TaNb<sub>2</sub>W<sub>3</sub> (Amm2, no. 38) | r2SCAN+SOC | average DOS within approximately ±0.2 eV of the Fermi level 0.657 states/eV per atom